HSE06 predicts that a substitutional tin impurity at the silicon site neighboring an oxygen-site vacancy in low quartz (silicon(IV) oxide) (net spin 0 μB at charge +2 and 1 μB at charge +1) (remark: it has rearranged away from the named sites; one charge is never the lowest (negative U); an unsure charge correction) has a (2+/+) double donor level above the valence band of 2.05 eV and a (2+/+) double donor level below the conduction band of 5.77 eV.